formula & system & theory & remark & result \\
\hline
bond scission of adsorbed SiF$_3$ that gives SiF$_2$* and F* on molybdenum (321) & - & rev-vdW-DF2 & this method missed its lab check & barrier height from the adsorbed reactant to the transition state 0.23 eV \\
reaction N2H4* → 2 NH2* on Ru(0001) precovered with 1.9 (EtCp) per nm² & 1.59 nm² cell & optB88-vdW//rev-vdW-DF2 & the same calculation in rev-vdW-DF2 missed its lab check on clean surfaces' barriers & barrier height from the adsorbed reactant to the transition state 0.22 eV; reverse activation barrier from the separately adsorbed products 2.08 eV \\
bond scission of adsorbed CH$_3$O that gives HCHO* and H* on rhodium (111) & - & RPBE//rev-vdW-DF2 & - & barrier height from the adsorbed reactant to the transition state 0.68 eV \\
CH$_3$CCH(a) → CH$_3$CC(a) + H(a) on the Si-terminated (111) face of CoSi$_2$ & - & optB88-vdW//rev-vdW-DF2 & the same calculation in rev-vdW-DF2 missed its lab check; a much lower path may exist & barrier height from the adsorbed reactant to the transition state 1.74 eV; apparent activation barrier, referenced to the gas-phase reactant -0.54 eV \\
the reaction SiFI* → SiI* + F* on Si-terminated IrSi(011) (axes b < a < c) & - & optB88-vdW//rev-vdW-DF2 & the same calculation in rev-vdW-DF2 missed its lab check & barrier height from the adsorbed reactant to the transition state 0.51 eV \\
the reaction Mo(NH3)* → Mo(NH2)* + H* on Mo/N-terminated β-Mo2N(001) & - & r2SCAN+rVV10//rev-vdW-DF2 & the same calculation in rev-vdW-DF2 missed its lab check; the barrier may be too low, as DFT didn't follow the whole path & barrier height from the adsorbed reactant to the transition state 0.80 eV \\
the reaction Mo((CH3)3CN)2(N(CH3)2)2* → Mo((CH3)3CN)(N(CH3)2)2* + (CH3)3CN* on Si-terminated tetragonal MoSi2(112) & - & rev-vdW-DF2 & this method missed its lab check; only an estimate, as no saddle converged & barrier height from the adsorbed reactant to the transition state 1.72 eV; apparent activation barrier, referenced to the gas-phase reactant -1.36 eV \\
the reaction AlCpCl2* → AlCpCl* + Cl* on Al-terminated Al3Ti(110) & - & rev-vdW-DF2 & this method missed its lab check; the top lies below the separated reactants or products & barrier height from the adsorbed reactant to the transition state 0.17 eV; apparent activation barrier, referenced to the gas-phase reactant -2.02 eV \\
bond scission of adsorbed CH$_3$N(C)CH$_2$CCH$_2$ that gives CH$_3$N(C)CH$_2$CCH* and H* on nickel (111) & - & rev-vdW-DF2 & this method missed its lab check & barrier height from the adsorbed reactant to the transition state 0.20 eV \\
the reaction CH2NH* → CH2N* + H* on Si-terminated Mo3Si(110) & - & rev-vdW-DF2 & this method missed its lab check & barrier height from the adsorbed reactant to the transition state 1.31 eV; apparent activation barrier, referenced to the gas-phase reactant -0.38 eV \\
elementary step *Al(CH$_3$CH(CH$_2$)CH$_3$)2I → *Al(CH$_3$CH(CH$_2$)CH$_3$)I + *CH$_3$CH(CH$_2$)CH$_3$ over the Al–Sc-terminated Al$_3$Sc (111) facet & - & r2SCAN+rVV10//rev-vdW-DF2 & the same calculation in rev-vdW-DF2 missed its lab check; an adsorbate has partly split & barrier height from the adsorbed reactant to the transition state 0.73 eV \\
the reaction CH2C(O)O* → CHC(O)O* + H* on Ir(111) & - & optB88-vdW//rev-vdW-DF2 & the same calculation in rev-vdW-DF2 missed its lab check & barrier height from the adsorbed reactant to the transition state 0.71 eV \\
dissociation step *CH$_3$CH → *CH$_3$ + *CH on the (0001) facet of Co & - & optB88-vdW//rev-vdW-DF2 & the same calculation in rev-vdW-DF2 missed its lab check & barrier height from the adsorbed reactant to the transition state 0.97 eV \\
CCHCHCCC* dissociation into CCHCHC* and C2* on the Al/Ir-terminated IrAl(110) surface & - & r2SCAN+rVV10//rev-vdW-DF2 & the same calculation in rev-vdW-DF2 missed its lab check & barrier height from the adsorbed reactant to the transition state 1.75 eV \\
dissociation of adsorbed CH$_2$OH into adsorbed CHOH and adsorbed H on the Si-terminated (021) surface of C49-TiSi$_2$ (indexed with a < c < b) & - & RPBE//rev-vdW-DF2 & - & barrier height from the adsorbed reactant to the transition state 1.17 eV \\
bond scission of adsorbed BHF$_2$ that gives BHF* and F* on tungsten (110) & - & rev-vdW-DF2 & this method missed its lab check & barrier height from the adsorbed reactant to the transition state 0.29 eV; apparent activation barrier, referenced to the gas-phase reactant -0.93 eV \\
dissociation step *CHCHCH → *C$_2$H$_2$ + *CH on the (111) facet of Cu & - & RPBE//rev-vdW-DF2 & - & barrier height from the adsorbed reactant to the transition state 1.67 eV \\
the reaction SiH3Br* → SiH3* + Br* on Si-terminated NbSi2(10-12) & - & optB88-vdW//rev-vdW-DF2 & the same calculation in rev-vdW-DF2 missed its lab check; it probably has a faster way to split & barrier height from the adsorbed reactant to the transition state 0.14 eV; apparent activation barrier, referenced to the gas-phase reactant -0.71 eV \\
the reaction CCN* → C2* + N* on Si-terminated NiSi2(111) & - & r2SCAN+rVV10//rev-vdW-DF2 & the same calculation in rev-vdW-DF2 missed its lab check; the surface itself rearranges; a much lower path may exist & barrier height from the adsorbed reactant to the transition state 2.31 eV \\
CH$_3$CH$_2$CH$_2$(ads) → CH$_3$CHCH$_2$(ads) + H(ads) on Al-terminated γ-TiAl(110) & - & r2SCAN+rVV10//rev-vdW-DF2 & the same calculation in rev-vdW-DF2 missed its lab check; the slab's lower magnetic state isn't used & barrier height from the adsorbed reactant to the transition state 0.92 eV \\
C$_2$H$_5$* → C$_2$H$_4$* + H* on Al/Ni-terminated NiAl(110) with 4.3 preadsorbed CN per nm² & 0.94 nm² cell & optB88-vdW//rev-vdW-DF2 & the same calculation in rev-vdW-DF2 missed its lab check on clean surfaces' barriers; the search may have missed a lower arrangement of the layer & barrier height from the adsorbed reactant to the transition state 0.84 eV; reverse activation barrier from the separately adsorbed products 0.66 eV; ΔE$_a$,app (covered − clean), with gas-phase reference states -0.21 eV \\
SiCl$_2$I* → SiCl$_2$* + I* on Ru/Si-terminated RuSi(110) with the CsCl structure & - & optB88-vdW//rev-vdW-DF2 & the same calculation in rev-vdW-DF2 missed its lab check; the saddle has no imaginary mode on a rigid slab & barrier height from the adsorbed reactant to the transition state 0.27 eV \\
reaction AlH3(N(CH3)3)* → AlH3* + N(CH3)3* on Al-terminated θ-CuAl2(001) precovered with 21.9 Cu per nm² & 1.46 nm² cell & optB88-vdW//rev-vdW-DF2 & the same calculation in rev-vdW-DF2 missed its lab check on clean surfaces' barriers; the surface itself rearranges; the layer rearranges into a lower form than its reference; an adsorbed state may be short-lived; it may split as it lands; the layer has a lower arrangement that the search missed; the barrier may be far too high, as the path may not begin at the reactant's lowest pose; counts from the reactant's rearranged layer; the top may be too high, as its layer is in a higher form than the reactant's; the layer is metastable & barrier height from the adsorbed reactant to the transition state 1.46 eV \\
the reaction SiHCH2CHCH2* → SiCH2CHCH2* + H* on Co/Si-terminated CoSi(100) & - & r2SCAN+rVV10//rev-vdW-DF2 & the same calculation in rev-vdW-DF2 missed its lab check; the slab's lower magnetic state isn't used & barrier height from the adsorbed reactant to the transition state 0.34 eV \\
HF* dissociation to F* and H* on δ-Ni$_2$Si(100) with Ni termination (indexed with b < a < c) & - & optB88-vdW//rev-vdW-DF2 & the same calculation in rev-vdW-DF2 missed its lab check & barrier height from the adsorbed reactant to the transition state 0.52 eV; apparent activation barrier, referenced to the gas-phase reactant 0.22 eV \\